Simulation summary

| Formula | Space group | System | Theory | Remark | Result |
|---|---|---|---|---|---|
| MgZn3Se4 | P-43m | Sb on Mg's site, an ordered alloy | G0W0@r²SCAN + r²SCAN relaxation energies | a charge may not be stable; an unsure finite-size correction; the host's gap may be too narrow; not converged with the cell's size; not checked against measurements | triple donor level (+3/+2) above Ev 0.30 eV |
| wurtzite cadmium selenide | P63mc | Pt interstitial defect (Pt_i) | r²SCAN+rVV10 with HSE06 band edges | a lower state may be missing; spin-orbit coupling matters here, and is left out; less sure for a partly filled d or f shell | donor level (+1/0) above Ev 0.54 eV; donor ionization energy (+1/0) 1.04 eV |
| stibnite antimony trisulfide | - | Al interstitial defect (Al_i) | DD-RSH-CAM | a lower state may be missing; this method missed its lab check | transition level (+3/+1) above Ev 1.00 eV; transition level (+3/+1) below Ec 0.81 eV |
| Ga_i in amorphous Al3O3N | - | most stable site in each amorphous cell, cell-averaged | DD-PBE0 on r²SCAN geometries | not checked against measurements; a learned potential made the glass; charge or spin leaves the guest in some cells; an electronic state is unsure | donor level (+1/0) above Ev 5.01 eV |
| m-hafnium oxide | - | Ca-N pair (Ca_Hf–N_O), ground-state structure at each charge state q | DD-r²SCAN | its two charges lie on unlike sites or axes; not checked against measurements | double donor level (+2/+1) above Ev 1.97 eV; pressure coefficient of ε(+2/+1) − EV 7 meV/GPa; pressure coefficient of the (+2/+1) transition level relative to the conduction band, as depth below the CBM 1 meV/GPa |
| c-boron nitride | - | Si-vacancy pair (Si_B–V_B), ground-state structure at each charge state q | r2SCAN meta-GGA | not checked against measurements | acceptor ionization energy (0/-1) 1.67 eV; pressure coefficient of ε(0/-1) − EV 3 meV/GPa; pressure coefficient of the (0/-1) transition level relative to the conduction band, as depth below the CBM 1 meV/GPa |
| tetragonal PbTiO3 | P4mm | Rh on Pb's site | r²SCAN with HSE06 band edges | less sure for a partly filled d or f shell; a charge may not be stable; the host's gap is unsure | double donor level (+2/+1) above Ev 0.20 eV; double donor level (+2/+1) below Ec 2.86 eV; donor level (+1/0) above Ev 1.03 eV; donor ionization energy (+1/0) 2.02 eV; acceptor ionization energy (0/-1) 1.22 eV; acceptor level (0/-1) below Ec 1.84 eV |
| hexagonal germanium dioxide | - | O-site Se (Se_O) | DD-RSH-CAM | the host's gap may be too wide | triple donor level (+3/+2) above Ev 2.74 eV; triple donor level (+3/+2) below Ec 5.63 eV; double donor level (+2/+1) above Ev 3.12 eV; double donor level (+2/+1) below Ec 5.25 eV; donor level (+1/0) above Ev 3.65 eV; donor ionization energy (+1/0) 4.73 eV |
| single Ni adatom on a free-standing 2H MoS2 monolayer with 2% in-plane biaxial compression | - | - | r²SCAN+rVV10 | such values missed their lab check | donor level (+1/0) above Ev 0.02 eV; donor ionization energy (+1/0) 2.01 eV; (+1/0) charge transition level relative to the vacuum level -6.08 eV; acceptor ionization energy (0/-1) 2.30 eV; acceptor level (0/-1) below Ec -0.27 eV; (0/-1) charge transition level relative to the vacuum level -3.80 eV |
| 4H-silicon carbide | - | N-vacancy pair (N_C–V_Si), hexagonal C site plus cubic (k) Si site, M(q = 0) = 1 μ_B, M(q = -1) = 2 μ_B | r2SCAN meta-GGA | may be a broken-symmetry spin state; this method missed its lab check | acceptor ionization energy (0/-1) 1.03 eV; acceptor level (0/-1) below Ec 1.57 eV |
| substitutional S on the Se sublattice next to an adjacent V_Se in the same Se sublayer of unsupported monolayer 2H-WSe2 | - | - | dielectric-dependent range-separated hybrid r²SCAN | such values missed their lab check | acceptor ionization energy (0/-1) 1.95 eV; acceptor level (0/-1) below Ec 0.63 eV; (0/-1) charge transition level relative to the vacuum level -3.82 eV |
| zincblende zinc sulfide | - | H interstitial defect (H_i), total magnetic moment 1 μB for q = 0 and 0 μB for q = -1 | HSE06 hybrid DFT | one charge is never the lowest (negative U) | acceptor ionization energy (0/-1) 1.68 eV; acceptor level (0/-1) below Ec 1.70 eV |